At the DFT (r2SCAN) level, RbPHS3 (space group C2/m) shows a field gradient Vzz (Rb) of 1.55 ×10²¹ V/m², a field gradient's asymmetry (Rb) of 0.10, a quadrupole coupling size (Rb) of 4.99 MHz, a highest NQR line (Rb) of 2.50 MHz, a field gradient Vzz (P) of -1.79 ×10²¹ V/m² and a field gradient's asymmetry (P) of 0.75.